Computed values

When a two-dimensional crystal of tantalum diselenide (space group P6₃/mmc) (4-layer-thick film) is calculated with PBE+D3(BJ), the mean NN distance is 2.596 Å, the thickness d from the bottommost to the topmost atom is 22.45 Å and the mean interlayer d-spacing is 6.357 Å.
We ran GGA-PBE on rock-salt yttrium phosphide and found that its bulk modulus K is 86 GPa.